Simulation summary

When one triplet O2 molecule in amorphous silicon nitride with 20 at.% incorporated H (SiN:H, simulated as Si<sub>44</sub>N<sub>62</sub>H<sub>26</sub>) (most favorable site in one cell, center to nearest glass atom 2.2 Å before insertion, shortest contact after insertion 2.39 Å for O–H, no thermal motion) is calculated with r2SCAN+rVV10 (remark: the glass is a bond-switching model; the search can miss sites where the gas takes an electron or reacts), the highest harmonic frequency from the guest-only partial Hessian is 1590 1/cm, the guest harm. vib. freq. (2nd highest, glass fixed) is 170 1/cm, the guest harm. vib. freq. (3rd highest, glass fixed) is 150 1/cm, the 4th highest harmonic frequency of the guest (host atoms fixed) is 130 1/cm, the 5th highest harmonic frequency of the guest (host atoms fixed) is 100 1/cm and the 6th highest harmonic frequency of the guest (host atoms fixed) is 50 1/cm.

When one triplet O2 molecule in amorphous SiC:H dielectric whose H atomic fraction is 42% (represented by Si<sub>40</sub>C<sub>44</sub>H<sub>60</sub>) (at the transition state in the bottleneck of one simulation cell, centered 1.3 Å from the nearest atom of the unperturbed glass, shortest contact O···H 2.06 Å) is calculated with r2SCAN+rVV10 (remark: the glass is a bond-switching model; the search can miss sites where the gas takes an electron or reacts), the highest harmonic frequency from the guest-only partial Hessian is 1600 1/cm, the guest harm. vib. freq. (2nd highest, glass fixed) is 230 1/cm, the guest harm. vib. freq. (3rd highest, glass fixed) is 200 1/cm, the 4th highest harmonic frequency of the guest (host atoms fixed) is 160 1/cm and the 5th highest harmonic frequency of the guest (host atoms fixed) is 120 1/cm.

We ran r2SCAN+rVV10 on one CH4 molecule in organosilicate glass (SiCOH) with CH3/Si = 1/3 (Si<sub>30</sub>C<sub>10</sub>O<sub>55</sub>H<sub>30</sub> model) (at the transition state in the bottleneck of one cell, centered 1.27 Å from the nearest atom of the unperturbed glass, shortest contact H···H 2.01 Å) (remark: the glass is a bond-switching model) and found that its 13th highest harmonic frequency of the guest (host atoms fixed) is 180 1/cm and its 14th highest harmonic frequency of the guest (host atoms fixed) is 130 1/cm.

When one CO2 molecule in hydrogenated amorphous silicon carbonitride (SiCN:H) with 39% H (modelled as Si36N22C28H54) (at one cell's bottleneck, in a ring of 13 Si, 10 C and 3 N atoms, centred 1.98 Å from the nearest atom of the undisturbed glass, closest contact O to H 2.27 Å, at the transition state) is calculated with r2SCAN+rVV10 (remark: the glass is a bond-switching model; for the intact gas, which may also react with the glass), the highest harmonic frequency from the guest-only partial Hessian is 2410 1/cm, the guest harm. vib. freq. (2nd highest, glass fixed) is 1350 1/cm, the guest harm. vib. freq. (3rd highest, glass fixed) is 630 1/cm, the 4th highest harmonic frequency of the guest (host atoms fixed) is 620 1/cm, the 5th highest harmonic frequency of the guest (host atoms fixed) is 220 1/cm and the 6th highest harmonic frequency of the guest (host atoms fixed) is 150 1/cm.